## amorphous Si3N4 with 4.3×10¹⁴ cm⁻² NH2 and 4.3×10¹⁴ cm⁻² NH, reaction [CHO2]* + MoCl5 → Cl* + [CHO2]MoCl4 at a full inhibitor layer of HCOOH (bound by HCOOH + NH2* → CHO2* + NH3; 4.3 per nm²), surface cell area 1.16 nm²
rev-vdW-DF2//r2SCAN+rVV10 results
remark: not checked against measurements; its edge-sharing tetrahedra may be unusually reactive; one patch of a glass that a learned potential made; the slab has a lower form
transition-state level, with the zero of energy at the separated reactants: 1.21 eV
reaction barrier from the adsorbed state: 2.13 eV
energy of the adsorbed products relative to the separated reactants: -0.56 eV
reaction energy including product desorption, relative to the separated reactants: 0.35 eV

## MoCl2 adsorbed on Mo(110) precovered with 7.1 Cl per nm², 1.12 nm² cell
rev-vdW-DF2 results
remark: the layer rearranges into a higher form than its reference, and a lower one may exist
net atoms-in-molecules (AIM) charge of the adsorbate: -0.38 e
adsorption-induced work function shift Δφ: 0.31 eV
largest harmonic frequency of the adsorbed species: 372 cm-1

## Sn–N bond breaking by acid (H3O⁺) hydrolysis at an oxidized tin nitride surface in water (cluster model: Sn(OH)3-NHSn(OH)3), reactants plus 3 explicit H2O, etchant conc. 1 M, hydrolysis route
ωB97M-V/C-PCM//B3LYP-D4 results
remark: this method missed its lab check; the change with temperature is unreliable; rough, as its top isn't a saddle; the metal has fewer neighbors than in many solids, so may react far more easily than its film; the metal may hold too few waters; ωB97M-V's barriers on metals are below measured ones; forms with a further bridge, which can be much lower, were left out
per-bond log10 TST rate (rate in s⁻¹) for 1 M etchant at T = 80 °C: 5.1
per-bond log10 TST rate (rate in s⁻¹) for 1 M etchant at T = 160 °C: 6.6

## *MoO2(NH)Cl → *MoO2(HCl)N on β-Mo2N(001) (Mo/N termination)
harmonic transition-state theory on optB88-vdW//rev-vdW-DF2 results
remark: the same calculation in rev-vdW-DF2 missed its lab check on barriers
log10(k_rev/s⁻¹) at 300 °C: 11.8

## α-Ti (P63/mmc), O migration by the interstitial mechanism, path: the lowest for long-range travel
PBEsol results
remark: this method missed its lab check
lowest principal value of the migration dipole tensor, P_saddle − ⟨P_ground⟩ with the ground state averaged over its orientations (positive when it dilates the lattice): 1.9 eV
intermediate principal component of the activation elastic dipole, saddle point minus orientation-averaged ground state (positive if it expands the crystal): 3.1 eV
largest principal value of the saddle-point elastic dipole tensor relative to the orientationally averaged ground-state dipole tensor (positive for lattice expansion): 4.9 eV

## gaseous IrBr3
PBE0-D3(BJ) results
remark: a ground state's spin is unsure
dipole moment μ: 0.68 D
energy of the highest occupied molecular orbital: -7.28 eV
theoretical E_gap (HOMO-LUMO): 2.72 eV
ZPVE: 6.2 kJ mol⁻¹
S° at T = 298 K: 382 J/(mol K)
harmonic frequency of the strongest IR band: 297 cm-1

## 4-atom Co cluster on the Co(0001) surface, lowest-energy non-flat-lying structure
RPBE results
minimum intra-cluster Co-Co bond length: 2.31 Å
shortest adsorbate–Co(surface) distance: 2.36 Å
total Bader charge of the cluster: 0.20 e
cluster net spin magnetic moment from Hirshfeld analysis: 8.1 Bohr magnetons
cluster adhesion energy referenced to the unrelaxed gas-phase cluster in its supported shape (positive means bound): 7.07 eV

## hydrogen-passivated Si0.5Ge0.5(100)-(2×1) surface with a single H on every dimer atom, SiH2Cl2 adsorbed, surface cell area 1.22 nm²
transition-state theory on HSE06-D3(BJ)//r2SCAN+rVV10 results
remark: not checked against measurements; one random arrangement of the alloy
lg(k_des/s⁻¹), molecular desorption, T = 150 °C: 11.6
lg(k_des/s⁻¹), molecular desorption, T = 250 °C: 12.4
lg(k_des/s⁻¹), molecular desorption, T = 350 °C: 12.9

## CH2NHC on Ni(111)
r2SCAN+rVV10//rev-vdW-DF2 results
remark: the same calculation in rev-vdW-DF2 missed its lab check
formation energy (gas-phase references: CH4, NH3, H2): 3.19 eV

## anion dissociation (C2HCl3⁻ → CHClCCl + Cl⁻, gas phase), parent molecule: trichloroethylene
ωB97M-V//ωB97X-D3(BJ) results
remark: not checked against measurements
E_diss at 0 K: 0.70 eV

## •Si≡Si_2Ge defect in the near-interface region of nitrided SiO2 on Si-lattice-matched strained Si0.75Ge0.25(110), 0.6 Å into the Si0.75Ge0.25 from interface 1, total charge 0, reaction: Si• + H2 → Si-H + H
HSE06 results
remark: one path at one site in one model; the released atom ends up bonded, not free; an end point may not be fully relaxed; the path dips below its end; this method missed its lab check
energy of the reaction-path end point relative to the neutral dangling bond and H2 at infinite separation: 0.61 eV

## decomposition of adsorbed COH to adsorbed OH and adsorbed atomic carbon over the Si-terminated (011) surface of MnP-structured RhSi (lattice constants b < a < c)
optB88-vdW//rev-vdW-DF2 results
remark: not checked against measurements
reaction energy with each species adsorbed separately: -0.96 eV